DFT results

Task: estimate the r2SCAN+rVV10 result for an unsupported (011) nanosheet comprising 12 cationic layers of orthorhombic Pca21-ZrO2 (Ps along c, 1×2 surface mesh, O²⁻ added to and removed from the positive and negative faces respectively, 1 each per 76 Å² cell) (remark: not checked against measurements).
Answer: mean bond length of oxygen with 2 cation neighbours on the positively polarised face 2.02 Å, mean net Bader charge of O coordinated to 2 metal atoms at the positive polar face -1.29 e, mean bond length of oxygen with 3 cation neighbours on the positively polarised face 2.15 Å and mean net Bader charge of O coordinated to 3 metal atoms at the positive polar face -1.31 e